Q: What does transition-state theory on rev-vdW-DF2//r2SCAN+rVV10 give for the reaction O-H* + MoCl5 → O-MoCl4* + HCl at a full inhibitor layer of butylphosphonic acid (bound by BuPO3H2 + OH* → PC4H10O3* + H2O; 3.4 per nm²), less one molecule per cell, on a-SiO2 (4.1 OH/nm²) (A = 1.45 nm², P = 10 Pa) (remark: not checked against measurements; from a constrained structure, not a true saddle; one patch of a glass that a learned potential made; the separated products may be too high; the slab has a lower form; with estimated vibrations)?
A: The log10(net TOF / s⁻¹) at 250 °C, without competing reactions is -6.2, the log10(net TOF / s⁻¹) at 400 °C, without competing reactions is -4.3 and the log10(net TOF / s⁻¹) at 550 °C, without competing reactions is -3.6.